Computed values

crystal & space group & system & theory & calculated band gap E$_{g}$ [eV] & measured \\
\hline
intermetallic Ti$_{2}$Co & I4/mmm & - & PBEsol+DMFT & 0.00 & Ti2Co (Fd-3m): band gap 0 eV (a metal, no gap) \\
sodium zinc aluminum telluride NaZn$_{2}$AlTe$_{4}$ & I$\bar{4}$2m & - & GGA-PBEsol & 1.23 & - \\
intermetallic HfZrZnIn & I4/mmm & - & rVV10 & 0.00 & - \\
intermetallic BaAg$_{3}$Pb & I4mm & - & HSE06 hybrid DFT & 0.00 & - \\
titanium rhodium nitride Ti$_{2}$RhN & R$\bar{3}$m & - & HISS & 0.00 & - \\
Li$_{2}$AgAsS$_{4}$ & I$\bar{4}$2m & - & HISS+SOC & 3.04 & - \\
cadmium indium oxide Cd$_{2}$In$_{2}$O$_{5}$ & R3m & - & r2SCAN meta-GGA & 0.62 & - \\
MgCu4P2 & P42/mnm & -2.4% biaxial strain in the (001) plane, other dimensions held & HSE03 & 0.00 & - \\